{"compound": "monoclinic CaGe2O5", "system": "-1% [010] uniaxial strain", "method": "DFT-PBEsol", "lowest optical phonon at the zone centre (negative if imaginary) [cm⁻¹]": 78.13, "mean electronic relative permittivity": 3.874, "long-wavelength refractive index (mean over directions)": 1.968}
{"compound": "Sr2RuRhSi2", "space_group": "P-4m2", "method": "DFT-PBEsol", "lowest optical phonon at the zone centre (negative if imaginary) [cm⁻¹]": 104.5}